DFT results

compound & symmetry & functional & remark & E$_{form}$ [eV per atom] & experiment \\
\hline
FeCo & Cmmm, orthorhombic & GGA-PBE & doubtful: it includes the strain energy of another functional's geometry & 0.01 & - \\
K2NiVF8 & P2/c & PBE+U & - & -2.90 & - \\
Rh$_{2}$VBa$_{3}$O$_{9}$ & P6$_{3}$/mmc, hexagonal & PBE+U & - & -2.38 & - \\
Ti$_{4}$C$_{3}$N & R$\bar{3}$m, rhombohedral & GGA-PBE & - & -1.22 & - \\
TiNbPb$_{2}$O$_{6}$ & R3m, rhombohedral & vdW-DF-C09 & doubtful: it includes the strain energy of another functional's geometry & -2.54 & - \\
willemite-II Si$_{3}$N$_{4}$ & - & rVV10 & doubtful: it includes the strain energy of another functional's geometry & -1.05 & Si3N4 (β, P63): formation enthalpy -827.8 kJ/mol, or -1.226 eV/atom \\
YScN$_{2}$ & P4/mmm, tetragonal & GGA-PBE & - & -1.74 & - \\
Ga$_{6}$P$_{5}$As & Cm, monoclinic & GGA-PBE & - & -0.28 & - \\
GaIn$_{2}$As$_{3}$ & I$\bar{4}$m2, tetragonal & PET-OMat-S+D3(BJ) (machine-learned potential) & - & -0.19 & - \\
TiTaCu2 & Fm-3m & MACE-MPA-0 (machine-learned potential) & - & 0.08 & - \\
Bi$_{2}$V$_{2}$SrO$_{7}$ & R32, rhombohedral & PBE+U & - & -2.17 & - \\
ordered NiGe$_{0.25}$Si$_{0.75}$ & Pm, monoclinic & r2SCAN meta-GGA & doubtful: it includes the strain energy of another functional's geometry & -0.42 & - \\